First-principles data

| formula | system | functional | remark | core-level Hf 4f7/2 binding energy (from the vacuum level of the adsorbate-free surface, calibrated to one measured line) [eV] |
|---|---|---|---|---|
| clean m-HfO₂(001) | surface Hf atom (bonded to 4 O, and to C of the adsorbate; 0.8 Å below the adsorbate-free surface's top heavy atom) beside reacted AlEt3 (split into C4H10Al (on Hf and O) and C2H5 (on Hf)), coverage 0.95 per nm² | HSE06 ΔSCF on r2SCAN+rVV10 geometries | its lab check passed, but had no case like this; the surface is metastable, as it has a lower form; its calibration, in a metal, may not carry over; other products may be lower; less sure for a transition metal in a compound | 21.76 |